First-principles data

Formula  Theory  Remark  Result
the reaction AlClI3* → AlI3* + Cl* on Al/Co-terminated CoAl(110)  rev-vdW-DF2  a lower path, on which other bonds change too, may exist; the saddle is mainly another motion than the bond's breaking  r(Al···Cl) of the scissile bond in the transition structure 2.23 Å; magnitude of the imaginary frequency at the transition state in the rigid-slab approximation 22 cm⁻¹; q<sub>Bader</sub>(ads) at the TS -0.44 e; zero-point energy correction to the forward activation energy -0.01 eV
Al–Cl bond cleavage in Al(N(CH<sub>3</sub>)<sub>2</sub>)2Cl* to give Al(N(CH<sub>3</sub>)<sub>2</sub>)2* and Cl* on the Al-terminated (110) surface of Al<sub>3</sub>Ta  rev-vdW-DF2  -  r(Al···Cl) of the scissile bond in the transition structure 3.55 Å; magnitude of the imaginary frequency at the transition state in the rigid-slab approximation 27 cm⁻¹; zero-point energy correction to the forward activation energy -0.04 eV
AlH<sub>2</sub>Cl* → AlH<sub>2</sub>* + Cl* on the Al-terminated RuAl(100) surface  rev-vdW-DF2  -  r(Al···Cl) of the scissile bond in the transition structure 3.35 Å; magnitude of the imaginary frequency at the transition state in the rigid-slab approximation 44 cm⁻¹; q<sub>Bader</sub>(ads) at the TS -1.70 e; zero-point energy correction to the forward activation energy -0.04 eV
the reaction AlH(CH3)Cl* → AlH(CH3)* + Cl* on Al/Ni-terminated NiAl(110)  rev-vdW-DF2  -  r(Al···Cl) of the scissile bond in the transition structure 4.12 Å; magnitude of the imaginary frequency at the transition state in the rigid-slab approximation 87 cm⁻¹; q<sub>Bader</sub>(ads) at the TS -0.02 e; zero-point energy correction to the forward activation energy -0.02 eV
*Al(N(CH<sub>3</sub>)<sub>2</sub>)3Cl → *Al(N(CH<sub>3</sub>)<sub>2</sub>)3 + *Cl over θ-CuAl<sub>2</sub>(001) (Al-terminated)  rev-vdW-DF2  -  r(Al···Cl) of the scissile bond in the transition structure 2.38 Å; magnitude of the imaginary frequency at the transition state in the rigid-slab approximation 54 cm⁻¹; q<sub>Bader</sub>(ads) at the TS -1.14 e; zero-point energy correction to the forward activation energy -0.07 eV
the reaction Al(CH3)Cl* → Al(CH3)* + Cl* on Rh(211)  rev-vdW-DF2  -  r(Al···Cl) of the scissile bond in the transition structure 2.62 Å; magnitude of the imaginary frequency at the transition state in the rigid-slab approximation 87 cm⁻¹; q<sub>Bader</sub>(ads) at the TS 0.81 e; zero-point energy correction to the forward activation energy -0.02 eV